Simulation summary

At the HSE level, a Hf atom (bonded to 1 H at 1.93 Å and 6 O at 1.96 to 2.42 Å; bonded to the added H; 1.4 Å into the amorphous HfO2 from the interface) at interstitial H (charge -1; 3.0 Å into the amorphous HfO2 from the interface) in a stack of bilayer of a-HfO2 on top of a-SiO2 (remark: one small model of the interface) shows a net charge on Hf from ground-state IAO population analysis of 1.49 e.